compound	space group	system	functional	result
(010) ordered Zr0.25Ti0.75N surface	C2/m	7.6-Å-thick slab	PET-OMat-S (machine-learned potential)	surface energy σ 2.50 J/m²
ordered Hf0.5Ti0.5Se2	P-3m1	Va_{Hf} (q = 0) defect, 24-atom supercell	r²SCAN+D3(BJ)	density of states N(E) averaged over approximately E_F ± 0.4 eV 0.442 states/eV per atom